Computed values

Crystal  Space group  Functional  Remark  Result
Sc4GeAsSe2  P2/m  r2SCAN meta-GGA  -  elastic stiffness constant C11 159 GPa; elastic stiffness constant C12 44.9 GPa; elastic stiffness constant C13 52.5 GPa; elastic stiffness constant C22 158 GPa; elastic stiffness constant C23 53.1 GPa; elastic stiffness constant C33 146 GPa
VCrAs2  Pmc2_1  r2SCAN meta-GGA  -  elastic stiffness constant C11 167 GPa; elastic stiffness constant C12 47.7 GPa; elastic stiffness constant C13 59.5 GPa; elastic stiffness constant C22 173 GPa; elastic stiffness constant C23 64.0 GPa; elastic stiffness constant C33 173 GPa
BaIrP  P2_13  r2SCAN meta-GGA  -  elastic stiffness constant C11 138 GPa; elastic stiffness constant C12 82.9 GPa; elastic stiffness constant C44 43.4 GPa
Mn2IrGe  P4/mmm  r2SCAN meta-GGA  -  elastic stiffness constant C11 234 GPa; elastic stiffness constant C12 119 GPa; elastic stiffness constant C13 118 GPa; elastic stiffness constant C33 265 GPa; elastic stiffness constant C44 101 GPa; elastic stiffness constant C66 73.7 GPa
Ti6NbRh5  Immm  r2SCAN meta-GGA  -  elastic stiffness constant C44 66.3 GPa; elastic stiffness constant C55 98.1 GPa; elastic stiffness constant C66 67.3 GPa
ScPd2  C2/m  r2SCAN meta-GGA  -  elastic stiffness constant C46 1.5 GPa
Zr4PdAu  P4/mmm  r2SCAN meta-GGA  -  elastic stiffness constant C11 204 GPa; elastic stiffness constant C12 74.4 GPa; elastic stiffness constant C13 113 GPa; elastic stiffness constant C33 148 GPa; elastic stiffness constant C44 68.3 GPa; elastic stiffness constant C66 41.0 GPa
NdRuSi3  I4mm  r2SCAN meta-GGA  -  elastic stiffness constant C11 202 GPa; elastic stiffness constant C12 77.1 GPa; elastic stiffness constant C13 87.8 GPa; elastic stiffness constant C33 223 GPa; elastic stiffness constant C44 68.2 GPa; elastic stiffness constant C66 66.7 GPa
PdRh5Te8  F-43m  r2SCAN meta-GGA  -  elastic stiffness constant C11 114 GPa; elastic stiffness constant C12 86.7 GPa; elastic stiffness constant C44 27.9 GPa
Ta4NbW5  P4/mmm  r2SCAN meta-GGA  -  elastic stiffness constant C11 373 GPa; elastic stiffness constant C12 198 GPa; elastic stiffness constant C13 193 GPa; elastic stiffness constant C33 367 GPa; elastic stiffness constant C44 62.2 GPa; elastic stiffness constant C66 62.4 GPa
CaZnMn3Si5O15  P-1  r2SCAN+U  -  elastic stiffness constant C11 196 GPa; elastic stiffness constant C12 70.3 GPa; elastic stiffness constant C13 65.0 GPa; elastic stiffness constant C22 170 GPa; elastic stiffness constant C23 76.6 GPa; elastic stiffness constant C33 203 GPa
Nd2HgO4  C2/m  r2SCAN meta-GGA  -  elastic stiffness constant C11 204 GPa; elastic stiffness constant C12 90.9 GPa; elastic stiffness constant C13 87.6 GPa; elastic stiffness constant C22 161 GPa; elastic stiffness constant C23 65.4 GPa; elastic stiffness constant C33 180 GPa
Mg9Si5  R32  r2SCAN meta-GGA  -  elastic stiffness constant C11 136 GPa; elastic stiffness constant C12 32.9 GPa; elastic stiffness constant C13 19.0 GPa; elastic stiffness constant C33 137 GPa; elastic stiffness constant C44 27.0 GPa; elastic stiffness constant C14 2.5 GPa
CoGaF5  C2/c  r2SCAN+U  elastically unstable  elastic stiffness constant C46 5.7 GPa
Sr6Sc2Al4O15  C2  r2SCAN meta-GGA  -  elastic stiffness constant C46 1.8 GPa
Zr2Rh3Pt3  Pmmm  r2SCAN meta-GGA  -  elastic stiffness constant C44 146 GPa; elastic stiffness constant C55 145 GPa; elastic stiffness constant C66 146 GPa
KNbS2  P6_3/mmc  r2SCAN meta-GGA  -  elastic stiffness constant C11 146 GPa; elastic stiffness constant C12 52.2 GPa; elastic stiffness constant C13 33.6 GPa; elastic stiffness constant C33 166 GPa; elastic stiffness constant C44 44.9 GPa
Sc3Ru3Ge2As  P-62m  r2SCAN meta-GGA  -  elastic stiffness constant C11 292 GPa; elastic stiffness constant C12 104 GPa; elastic stiffness constant C13 110 GPa; elastic stiffness constant C33 236 GPa; elastic stiffness constant C44 108 GPa
Ca3Pd  Pnma  r2SCAN meta-GGA  -  elastic stiffness constant C11 56.0 GPa; elastic stiffness constant C12 23.4 GPa; elastic stiffness constant C13 24.2 GPa; elastic stiffness constant C22 39.9 GPa; elastic stiffness constant C23 14.7 GPa; elastic stiffness constant C33 43.6 GPa
Sc5NiIn4  P4/mmm  r2SCAN meta-GGA  -  elastic stiffness constant C11 119 GPa; elastic stiffness constant C12 54.2 GPa; elastic stiffness constant C13 62.0 GPa; elastic stiffness constant C33 109 GPa; elastic stiffness constant C44 58.1 GPa; elastic stiffness constant C66 48.8 GPa
CrF5  P2_1  r2SCAN+U+rVV10  -  elastic stiffness constant C46 0.1 GPa
ScAgGe  P-62m  r2SCAN meta-GGA  -  elastic stiffness constant C11 180 GPa; elastic stiffness constant C12 59.3 GPa; elastic stiffness constant C13 69.5 GPa; elastic stiffness constant C33 167 GPa; elastic stiffness constant C44 66.3 GPa
NiTe2  P6_3mc  r2SCAN+rVV10  -  elastic stiffness constant C11 110 GPa; elastic stiffness constant C12 50.2 GPa; elastic stiffness constant C13 26.0 GPa; elastic stiffness constant C33 53.9 GPa; elastic stiffness constant C44 5.2 GPa
CsPb3Br7  C2/m  r2SCAN+rVV10  -  elastic stiffness constant C11 29.7 GPa; elastic stiffness constant C12 17.3 GPa; elastic stiffness constant C13 18.0 GPa; elastic stiffness constant C22 63.9 GPa; elastic stiffness constant C23 19.8 GPa; elastic stiffness constant C33 34.8 GPa